Se$_{3}$TeW$_{2}$ (P3m1), +2% biaxial strain parallel to (0001)
functional: rev-vdW-DF2
energy relative to the unstrained cell: 10.48 meV/atom
mean in-plane stress, positive in tension: 3.804 GPa

L10 AgAu (P4/mmm), +2% [100] uniaxial strain
functional: EAM (force field)
energy relative to the unstrained cell: 2.071 meV/atom
uniaxial stress, positive in tension: 1.876 GPa